Task: estimate the r2SCAN meta-GGA result for Mo at the bcc W Σ9 (114)[1-10] symmetric tilt GB (A = 0.85 nm² per solute) (remark: this method missed its lab check).
Answer: ΔE<sub>seg</sub> for the most stable segregation site, bulk W substitutional reference (negative = attractive) -0.20 eV